{"compound": "ScHfGaGe3", "space_group": "Amm2", "method": "r²SCAN", "magnetization M [μB/atom]": 0.00}
{"compound": "CaCdGe2N4", "space_group": "I-4", "method": "r²SCAN", "CBM effective mass [mₑ]": 0.21}
{"compound": "AgBiO2", "space_group": "R-3m", "method": "HSE", "ΔHf [eV per atom]": -0.64}
{"compound": "LiSbP2Se6", "space_group": "Pc", "method": "r2SCANh", "ΔHf [eV per atom]": -0.38}
{"compound": "Y2BiO2", "space_group": "I4/mmm", "method": "r²SCAN", "optical transmission window width above the lowest-energy plasmon [eV]": 0.40, "width of the hyperbolic energy window [eV]": 1.96, "chroma in the L*a*b* color space": 47, "lightness in CIE L*a*b* colour space": 69, "a*": 28, "color coordinate b*": 38}
{"compound": "Tl8B2Se6BrCl", "space_group": "P1", "method": "r²SCAN", "ΔHf [eV per atom]": -0.53}
{"compound": "Cs2Tl2V2O7", "space_group": "P3m1", "method": "HSE", "calculated minimum direct energy gap [eV]": 4.50}
{"compound": "LiCaLaN2", "space_group": "P3m1", "method": "HSE", "Eg (HSE06) [eV]": 2.60}
{"compound": "Rb14S", "space_group": "R-3", "method": "r²SCAN", "ΔHf [eV per atom]": -0.22}
{"compound": "SrSn2BrF5", "space_group": "P4mm", "method": "r2SCAN+rVV10", "volumetric mass density [g/cm3]": 5.44, "energy relative to competing phases [meV atom⁻¹]": 5, "crystal binding energy relative to isolated atoms [eV per atom]": 4.44}
{"compound": "Na2SnBi", "space_group": "P4/mmm", "system": "wavelength: 633, thickness: 10", "method": "PBEsol, for the best-conducting or the mean polarisation", "lowest plasmon resonance energy (max-conductivity or avg. polarization) [eV]": 3.12}
{"compound": "Li4Ca3Si2N6", "space_group": "C2/m", "method": "r²SCAN", "static dielectric constant κ": 18.4}
{"compound": "hexagonal ZrO", "method": "GGA-PBEsol", "isochoric thermal pressure coefficient γV at 300 K calculated with PBEsol [MPa/K]": 4.06, "abs(mean αL) (PBEsol, 300 K) [×10⁻⁶ K⁻¹]": 6.5}
{"compound": "LiF", "space_group": "P63mc", "method": "HSE", "calculated bandgap [eV]": 10.08, "experiment": "LiF (Fm-3m): band gap 14.2 eV"}
{"compound": "ZnGeSe2", "space_group": "P3m1", "method": "r2SCAN+rVV10", "volumetric mass density [g/cm3]": 5.31, "energy relative to competing phases [meV atom⁻¹]": 82, "crystal binding energy relative to isolated atoms [eV per atom]": 3.24}
{"compound": "TlTeO2F", "space_group": "Cm", "method": "r2SCAN+rVV10", "volumetric mass density [g/cm3]": 6.69, "energy relative to competing phases [meV atom⁻¹]": 110, "crystal binding energy relative to isolated atoms [eV per atom]": 3.61}
{"compound": "Li2RaBi2", "space_group": "P4/nmm", "method": "r2SCAN+rVV10, for the best-conducting or the mean polarisation", "lowest plasmon resonance energy (max-conductivity or avg. polarization) [eV]": 2.04}
{"compound": "NaSrYWO6", "space_group": "F-43m", "method": "r²SCAN", "mean atomic volume [Å³/atom]": 13.9}
{"compound": "Be2SnF6", "space_group": "C2", "method": "r2SCAN+rVV10", "volumetric mass density [g/cm3]": 3.59, "energy relative to competing phases [meV atom⁻¹]": 27, "crystal binding energy relative to isolated atoms [eV per atom]": 4.98}
{"compound": "LiAgBr2", "space_group": "R-3m", "method": "r2SCAN+rVV10", "calculated minimum direct energy gap [eV]": 3.19}
{"compound": "KNa4InO4", "space_group": "P-42m", "method": "r²SCAN", "ΔHf [eV per atom]": -1.37}
{"compound": "SrOs2Si2", "space_group": "I4/mmm", "method": "phonons alone in PBEsol, at 300 K", "electronic mean free path ℓ at T = 300 K [nm]": 8.1}
{"compound": "La3ZnCl3", "space_group": "Pm-3m", "method": "r2SCAN+rVV10", "ΔHf [eV per atom]": -1.77}
{"compound": "rutile MnF2", "method": "r2SCAN+U", "calculated minimum direct energy gap [eV]": 3.69, "experiment": "band gap 9.0 eV (rutile)"}